Sc2InN3 (space group Immm) / SevenNet-l3i5 (machine-learned potential) / energy relative to the C2/m order with 44% unlike pairs 14.42 meV/atom